{"compound": "freestanding (010)-oriented monoclinic HfO2 (P21/c) thin film with a thickness of 6 cation layers", "system": "4 H2O(ads) per side per cell, cell area 26 Å²", "method": "r²SCAN+rVV10", "remark": "not checked against measurements", "mean cation–O bond length for 3-coordinate O at the surface [Å]": 2.09, "average Bader charge on surface O atoms bonded to 3 cations [e]": -1.30, "mean cation–OH bond distance for 1-fold coordinated OH at the surface [Å]": 2.06, "mean Bader charge qB of surface OH ligands bound to 1 metal centre [e]": -0.67, "average M–OH bond length for surface OH coordinated to 2 cations [Å]": 2.13, "average Bader charge per surface OH group with 2 cation neighbors [e]": -0.67}